Calculated properties

We ran r²SCAN+U on CoMnO2 [Fd-3m] and found that its volume per atom is 10.3 Å^3/atom.

We ran r²SCAN+D4 on aluminum fluoride oxide [Pmn2$_1$] and found that its calculated density is 3.70 g/cm³ and its ΔE vs. competing phases is 92 meV per atom.

When Ba$_2$ClF$_3$ [P4/nmm] is calculated with r2SCAN meta-GGA, the calculated density is 4.71 g/cm³, the ΔE vs. competing phases is 2 meV per atom and the cohesive energy of the solid is 5.24 eV atom⁻¹.

When NaSr$_2$IO$_6$ [P2$_1$/c] is calculated with HSE06 hybrid DFT, the E$_{form}$ is -1.81 eV atom⁻¹.

We ran r2SCAN meta-GGA on FeSi-type PdGa and found that its B$_0$ is 148 GPa.

We ran r2SCAN meta-GGA on Ca$_2$Y$_2$BeN$_4$ [C2/m] and found that its E$_{form}$ is -1.46 eV atom⁻¹.

We ran r2SCAN meta-GGA on Mn$_3$Ir$_4$ [Immm] and found that its calculated density is 16.18 g/cm³, its ΔE vs. competing phases is 35 meV per atom, its cohesive energy of the solid is 5.83 eV atom⁻¹ and its DOS at E$_F$ is 0.61 per eV per atom.

In experiments on InP (F-43m), the band gap is 1.42 eV. When indium monophosphide is calculated with HSEsol, the calculated energy gap is 1.41 eV.